DFT results

Sc2CH2 (P-3m1), +1% biaxial strain in the (0001) plane, other dimensions held; r2SCAN meta-GGA; softest optical mode frequency at q = 0 (negative if unstable): 209.1 cm^-1
ZrSi (Pm-3m); r2SCAN meta-GGA; formation enthalpy: -0.31 eV atom⁻¹ [experiment: ZrSi (phase not stated): formation enthalpy = -155 kJ/mol (298 K)]
LiAlI4 (I-4), -0.5% biaxial strain in the (100) plane; Hartree-Fock+SOC; calculated band gap: 10.52 eV
ordered W0.75Mo0.25Se2 (P-6m2); DFT-LDA; calculated band gap: 0.90 eV
NbHfN2 (P63/mmc), on the lattice of HfZrN2; r2SCAN meta-GGA (remark: doubtful); density of states within about 0.2 eV of the Fermi energy: 0.600 states/eV per atom
KBaSc2O6 (P4/mmm); r2SCAN meta-GGA; mean atomic volume: 14.5 A^3/atom
ordered CdS0.25Se0.25Te0.5 (R3m), at 3 GPa; revTPSS; density of states within about 0.2 eV of the Fermi energy: 0.222 states/eV per atom
Ge3S5Se (Cm), +3% biaxial strain in the (001) plane, other dimensions held; HSE06 hybrid DFT; calculated min. direct gap: 1.072 eV